Within rev-vdW-DF2, an ordered monolayer of the alcohol C18H38O (R-OH → RO* + ½ H2, R = octadecyl) on clean iridium (111) surface (areal density 3.93 nm⁻², 1-molecule supercell) (remark: not checked against measurements) is found to have a work function of the uncoated surface of 5.78 eV.